DFT results

formula & symmetry & case & theory & result & experimental value \\
\hline
ilmenite-type magnesium metastannate(0001) slab & R3̄ & - & HSE06, as a correction to r2SCAN+rVV10 & ionisation energy calculated with HSE06 6.92 eV; EA (HSE06, most stable surface) 2.36 eV & - \\
orthorhombic SrPd₂Sb & Pnma & - & DFT (r2SCAN) & calculated band gap Eg 0.0 eV & - \\
monoclinic titanium triselenide & P2₁/m & - & r2SCAN+D4 & energy barrier for interlayer sliding 1.82 meV/Å²; interlayer sliding barrier (at the harder gap if there are two) 1.82 meV/Å² & - \\
zinc-blende cadmium telluride & F4̄3m & - & G₀W₀@r2SCAN & one-shot GW band gap 1.78 eV & band gap = 1.45 eV (cubic) \\
rhombohedral Y₂Tc₃Al & R3̄m & - & DFT (r2SCAN) & density ρ 7.48 g/cc; decomposition energy (negative if stable) -35 meV per atom; atomisation energy per atom 5.45 eV atom⁻¹; density of states at the Fermi level 0.62 per eV per atom & - \\
Bi2Os2O7 & Fd-3m & (110) surface & DFT-PBEsol & surface energy σ 0.9 J m⁻² & - \\
Mg2SnGeP4 & I-4 & start: r²SCAN & GW (G₀W₀@r2SCAN) & calculated band gap Eg 2.5 eV & - \\
tetragonal Cd₂SiTe₄ & I4̄2m & - & DFT (r2SCAN) & volume 35 Å3/atom & - \\